According to HSE, nitrogen interstitial close to the amorphous Al2O3/amorphous InGaZnO4 interface (1.1 Å into the amorphous InGaZnO4 from interface 1, bonded to 1 Ga + 2 O at charge +3, bonded to 1 Al + 1 Ga + 1 O + 1 Zn at charge -1) (remark: one site in one model; a metastable level; the glass itself may hold the carrier; a lower electronic state wasn't relaxed; this method missed its lab check; includes rebonding) has a vertical trap level ET − EV(a-InGaZnO4) for charge +1 → +2 of 0.19 eV, an energy gained by relaxing the defect in charge state +2 from the geometry of charge state +1 of 1.64 eV and a 1D configuration coordinate offset ΔQ, charge states +2/+1 of 9.1 amu^½ Å.
At the HSE level, interstitial In near the interface of amorphous SiO2 on amorphous InGaZnO4 (model 2) (on the a-SiO2 side, 0.6 Å from interface 1, bonds to O: 6 at charge +3, 6 at charge +1) (remark: one site in one model; one charge is only metastable; includes a wider rearrangement of the stack; not converged with the cell's size; this method missed its lab check; includes rebonding) shows a vertical trap level ET − EV(a-InGaZnO4) for charge +2 → +3 of 0.40 eV, an energy gained by relaxing the defect in charge state +3 from the geometry of charge state +2 of 2.63 eV and a 1D configuration coordinate offset ΔQ, charge states +3/+2 of 15.5 amu^½ Å.